formula	space group	case	functional	calculated E<sub>gap</sub> [eV]	experimental value
CoAl (cobalt monoaluminide)	R-3m	-	PBEsol+DMFT	0.00	CoAl (Pm-3m): band gap = 0 eV (metallic, no gap)
Al<sub>2</sub>B<sub>2</sub>AsBi<sub>3</sub>	C2	on the lattice of Ga2B2AsBi3	HSE06	0.56	-
Co2PtNiAlSi	I212121	-1.5% biaxial strain in the (100) plane	AM05	0.00	-
Al<sub>3</sub>Zr (zirconium trialuminide)	P4/mmm	on the lattice of Mg3Zr	HSE06	0.00	unstrained Al3Zr (tetragonal, I4/mmm): band gap = 0 eV (a metal, no gap)